Computed values

ZnAgRhH6 (F-43m) by PBEsol+DMFT => largest paramagnetic-state d-shell local moment at long times 0.048 μ_B, instantaneous d-shell moment (maximum over sites) 1.093 μ_B
MgPt2Ni (Cmmm, #65), [010], [100] shear strain component = +2.25% by PBEsol+DMFT => largest paramagnetic-state d-shell local moment at long times 0.326 μ_B, instantaneous d-shell moment (maximum over sites) 1.052 μ_B, quasiparticle mass enhancement factor m*/mb 1.678
VInAsF6 (P3, #143) by PBEsol+DMFT => largest paramagnetic-state d-shell local moment at long times 2.976 μ_B, instantaneous d-shell moment (maximum over sites) 3.007 μ_B
In4Co4BiSb3 (P-43m, #215) by PBEsol+DMFT => largest paramagnetic-state d-shell local moment at long times 0.169 μ_B, instantaneous d-shell moment (maximum over sites) 1.349 μ_B, quasiparticle mass enhancement factor m*/mb 1.285
NbCo2Zn (Fm-3m), +2.4% biaxial strain in the (001) plane by PBEsol+DMFT => largest paramagnetic-state d-shell local moment at long times 0.365 μ_B, instantaneous d-shell moment (maximum over sites) 1.736 μ_B, quasiparticle mass enhancement factor m*/mb 1.678
Sr2MnO3 (Immm, #71) by PBEsol+DMFT => largest paramagnetic-state d-shell local moment at long times 4.607 μ_B, instantaneous d-shell moment (maximum over sites) 4.647 μ_B
NbW (Fd-3m, #227), uniaxial strain ε = -3% along [001] by PBEsol+DMFT => largest paramagnetic-state d-shell local moment at long times 0.082 μ_B, instantaneous d-shell moment (maximum over sites) 1.709 μ_B, quasiparticle mass enhancement factor m*/mb 1.052
Ca2RuNiGe2 (P-4m2, #115) by PBEsol+DMFT => largest paramagnetic-state d-shell local moment at long times 0.082 μ_B, instantaneous d-shell moment (maximum over sites) 1.436 μ_B, quasiparticle mass enhancement factor m*/mb 1.102
In2CoNiSb2 (R3m, #160), under biaxial strain of +0.5% in the (10-10) plane by PBEsol+DMFT => largest paramagnetic-state d-shell local moment at long times 0.121 μ_B, instantaneous d-shell moment (maximum over sites) 1.355 μ_B, quasiparticle mass enhancement factor m*/mb 1.240
ZrCoNiSi2 (I-4m2, #119), uniaxial strain ε = +1% along [001] by PBEsol+DMFT => largest paramagnetic-state d-shell local moment at long times 0.381 μ_B, instantaneous d-shell moment (maximum over sites) 1.381 μ_B, quasiparticle mass enhancement factor m*/mb 1.462
ZrNbVN3 (P6322, #182) by PBEsol+DMFT => largest paramagnetic-state d-shell local moment at long times 0.827 μ_B, instantaneous d-shell moment (maximum over sites) 1.921 μ_B, quasiparticle mass enhancement factor m*/mb 2.054
Zr3Ti3Ge2P (P-62m) by PBEsol+DMFT => largest paramagnetic-state d-shell local moment at long times 0.075 μ_B, instantaneous d-shell moment (maximum over sites) 1.629 μ_B, quasiparticle mass enhancement factor m*/mb 1.097